According to rev-vdW-DF2, the surface reaction AlH(CH$_3$)$_2$_ad → Al(CH$_3$)$_2$_ad + H_ad on Al-terminated Al$_3$Ta(110) in the presence of 7.2 coadsorbed Br per nm² (A = 1.4 nm²) (remark: the layer has a lower arrangement that the search missed; the barrier may be too high, as the path starts above the reactants' lowest state; the saddle has no imaginary mode on a rigid slab; the surface itself rearranges; counts from the reactant's rearranged layer; the top may be too high, as its layer is in a higher form than the reactant's; may include a further rebuilding of the surface) has a length of the breaking Al-H bond in the transition state of 2.10 Å, a net atomic Bader charges summed over the adsorbate in the transition state of 0.22 e and a zero-point energy correction to the forward activation energy of -0.07 eV.

At the rev-vdW-DF2 level, surface decomposition of AlHF* to AlF* + H* on the Al termination of Ni$_2$Al$_3$(10$\bar{1}$1) shows a length of the breaking Al-H bond in the transition state of 2.99 Å, an imaginary frequency of the transition state (magnitude, rigid slab) of 326 1/cm and a zero-point energy correction to the forward activation energy of -0.05 eV.